Calculated properties

HSE06@PBE gives the ordered AlP0.8As0.2(100) surface (No. 44) (7.8 Å thick) an ionization potential (IP) of 6.13 eV.
DFT-LDA gives a two-dimensional structure of PtPBr (No. 156) (2-layer-thick film) (remark: doubtful) an ionization potential (IP) of 5.54 eV.
r2SCAN meta-GGA predicts that the Tl4V2O7(10-10) surface (No. 164) (10.5 Å thick) has an ionization potential (IP) of 5.94 eV.
DFT-LDA gives a sheet of NiO8ICl (R3) (2 layers) (remark: doubtful) an ionization potential (IP) of 7.92 eV.
DFT (PBEsol) gives the (100) surface of Al4N3F3 (C2) (8.1 Å film) an ionization potential (IP) of 4.80 eV.
DFT-LDA predicts that a sheet of SnSb2Te4 (R-3m) (2 layers) has an ionization potential (IP) of 4.98 eV.
PBE0@PBE predicts that the rhombohedral CsGeBr3(11-20) surface (No. 160) (12.0 Å thick) has an ionization potential (IP) of 6.54 eV.
r2SCAN meta-GGA gives a thin (001)-oriented layer of SiO2 (≈9-Å-thick layer) an ionization potential (IP) of 8.41 eV.
PBE+D3(BJ) gives a two-dimensional structure of Sb4S3SeTe2 (No. 6) (2-layer-thick film) (remark: doubtful) an ionization potential (IP) of 4.88 eV.
MS2 gives the (010) surface of In3Al2NAs4 (R3m) (8.1 Å film) an ionization potential (IP) of 5.28 eV.
r2SCAN meta-GGA gives the Al5InSb6(10-10) surface (No. 157) (6.5 Å thick) an ionization potential (IP) of 5.28 eV.
DFT-LDA gives the In2AlAs2Sb(010) surface (No. 44) (8.7 Å thick) an ionization potential (IP) of 4.87 eV.
DFT (PBE) gives neutral antisite S on the Pt sublattice (S(Pt)) in a sheet of HfZrPtS6 (periodic cell with 36 atoms) (remark: doubtful) an ionization potential (IP) of 6.37 eV.
DFT (PBE) gives the LaSi2TaO8(100) surface (No. 119) (3.5 Å thick) an ionization potential (IP) of 6.64 eV.
PBEsol+D3(BJ) predicts that the Ga2AlAsSb2(100) surface (No. 44) (8.6 Å thick) has an ionization potential (IP) of 4.69 eV.
HSE06@PBE predicts that the anatase-type ZrO2(110) surface (4.2 Å thick) has an ionization potential (IP) of 6.52 eV.